First-principles data

fcc Ir Σ5 (310)[001] symmetric tilt grain boundary with Cu segregant, substitutional at Ir site, 4.28 solute atoms/nm² | r2SCAN meta-GGA | min. Cu-Ir interatomic distance, d_min: 2.74 Å | QTAIM (Bader) atomic charge of the Cu solute: 0.39 e | solute-induced expansion normal to the boundary (relative to the clean boundary): -0.05 Å